First-principles data

Crystal	Symmetry	Functional	Result
BLaRu2Sn2	P4/mmm	r²SCAN	mean net atomic charge of La from Bader analysis 1.41 e; mean net atomic charge of Ru from Bader analysis -0.46 e; mean net atomic charge of Sn from Bader analysis -0.09 e; mean net atomic charge of B from Bader analysis -0.32 e
NaZnAsSe3	P21/m	r2SCAN+rVV10 shifted to the HSE06 gap	index of refraction along c at a wavelength of 589 nm 2.96; refractive index at 589 nm normal to the bc plane 3.89; refractive index n along [010] at λ = 589 nm 4.52
Hf2Pt9Bi	P4/mmm	r²SCAN	Drude plasma energy ħΩ_p 2.30 eV; root-mean-square Fermi velocity 3.49 ×10⁵ m/s; bulk resistivity × electron mean free path 34.6 ×10⁻¹⁶ Ω m²; minimum plasma frequency 1.67 eV; highest plasma frequency ω_p in any direction 2.55 eV; best-axis ρλ 27.9 ×10⁻¹⁶ Ω m²
Au4Ba2Ga3Sn	P-4m2	r²SCAN	mean net atomic charge of Ba from Bader analysis 1.32 e; mean net atomic charge of Au from Bader analysis -0.98 e; mean net atomic charge of Ga from Bader analysis 0.33 e; mean net atomic charge of Sn from Bader analysis 0.29 e
FeSc3Zn2	P4/mmm	r2SCAN + spin-orbit coupling	spin magnetisation 0.08 T
CrMn2V	P4/mmm	r²SCAN	absolute value of eQV_zz/h at the chromium nucleus 5.87 MHz; frequency of the uppermost Cr NQR line 2.93 MHz; zz component of the Mn electric-field-gradient tensor in its principal axis system 0.17 ×10²¹ V/m²; EFG asymmetry parameter η at the Mn site 0.00; absolute value of eQV_zz/h at the manganese nucleus 1.34 MHz; frequency of the uppermost Mn NQR line 0.401 MHz
CsMgS3Y	Cmcm	r2SCAN+rVV10 shifted to the HSE06 gap	refractive index n along [100] at λ = 589 nm 2.18; refractive index n along [010] at λ = 589 nm 2.09; index of refraction along c at a wavelength of 589 nm 2.15
Ni7P2Sn	I4/mmm	r²SCAN	E_f -0.41 eV/atom